Simulation summary

Within r2SCAN, CuAl (space group P2₁/m) is found to have a bare intraband plasma frequency ħω_p of 6.12 eV, a lowest principal unscreened plasma frequency of 5.58 eV, an energy of the lowest-lying plasmon of 16.82 eV, a Q_LSP (−ε′/ε″) at 633 nm of 0.09, an opaque-surface solar absorptance α_sol of 32 % and a VLT (10 nm film) of 13 %.
Y₃Zn₉Sn₂ (space group Immm) was studied in r2SCAN, where its spectral width of the hyperbolic regime equals 0.00 eV and its mean imaginary dielectric constant ε₂ due to interband transitions at wavelengths of 800 to 2500 nm equals 42.
Within r2SCAN+rVV10, K₃GaS₃ (space group C2/m) is found to have a valence-band separation E_v1 − E_v2 of 0.06 eV.
Within r2SCAN, CaBi4Ti4O15 (space group Cmc21) is found to have an average electron effective mass of 1.40 m_0.
Within r2SCAN+rVV10 shifted to the HSE06 gap, C₂H₆OS (space group P2₁/c) is found to have an energy at which direct absorption first reaches 1 per micrometre of 6.10 eV, a calculated energy difference ΔE (absorption onset minus band gap) of 0.42 eV, an energy at which direct absorption first reaches 10 per micrometre of 6.31 eV, a coefficient of direct absorption for 589 nm light of 0.00 per μm and a photovoltaic efficiency limit of a 0.5 μm film from direct optical transitions of 0.0 %.
NbV₄N₂ (space group C2/m) was studied in r2SCAN, where its first-neighbor distance r(V–N) equals 1.97 Å and its first-neighbor distance r(Nb–V) equals 2.77 Å.
Within r2SCAN+rVV10, BaAu₂Te₂ (space group I4₁/amd) is found to have a ΔE_f of -0.78 eV/atom.
Within r2SCAN+rVV10, C₁₈H₁₉N (space group C2) is found to have an elastic shear modulus of 4.6 GPa, a Young's modulus of 12.0 GPa, a Poisson ratio (ν) of 0.31, a density of 1.25 g/cm³, an inverse volume compressibility of 10.3 GPa and a universal anisotropy index (5G_V/G_R + K_V/K_R − 6) of 2.8.